Computed values

HSEsol predicts that tetragonal MgAg6Al in #123 has a DOS within ~0.4 eV of EF of 0.243 states/eV per atom.

WC predicts that substitutional N on the C site (N_{C}) in hexagonal ScZrSnC in #187 (site fraction 1/8) has a DOS within ~0.4 eV of EF of 0.340 states/eV per atom.

optB88-vdW gives substitutional Hf on the Sc site (Hf_{Sc}) (site 4 of 4) in monoclinic YSc4AlN6 in #6 (site fraction 1/16) a computed E_LUMO − E_HOMO of 0.000 eV.

r²SCAN gives monoclinic Ni4AuAgIn6 in #10 a DOS within ~0.4 eV of EF of 0.440 states/eV per atom.

GAM gives substitutional Pb on the In site (Pb_{In}) (site 4 of 4) in triclinic In4AlAsSb4 in #1 (site fraction 1/12) (remark: doubtful: it includes the strain energy of another functional's geometry) a substitutional energy of 0.6 eV.

r2SCAN+rVV10 predicts that a neutral Al-on-Ag antisite defect (Al_{Ag}) (site 1 of 2) in rhombohedral Ag4Al3 in #146 (periodic cell with 28 atoms) has a DOS within ~0.4 eV of EF of 0.309 states/eV per atom.

r²SCAN gives a (100) film of Pb4CdTe5 (parent-cubic {322} orientation, with a thickness of about 8 Å) a computed Eg^dir of 0.777 eV.

r²SCAN gives the (010) surface of CaPdGe in P21/c (11.4 Å film) a work function φ of 3.5 eV.